Simulation summary

formula	space group	system	method	result
cubic lithium zinc antimonide	-	-	r²SCAN	highest polar LO phonon frequency 314 cm^-1
ordered Ba0.5Sr0.5SeO3	No. 148	-	r²SCAN	αe 7.90; Fröhlich polaron coupling constant for holes 8.59; effective LO phonon energy ħω_LO 33 meV
Ba2AuAs	No. 225	at 300 K	r2SCAN+rVV10	median free path ℓ of the phonons that carry heat 4.3 nm; median heat-carrier speed 1.4 km s⁻¹; median lifetime of heat-carrying phonons 4.0 ps
KCdSb	No. 129	-	HSE06 with spin–orbit coupling	intrinsic carrier conc. (T = 300 K) 7.2e+17 per cm³; intrinsic carrier conc. (T = 600 K) 7.6e+18 per cm³; intrinsic carrier conc. (T = 900 K) 2.1e+19 per cm³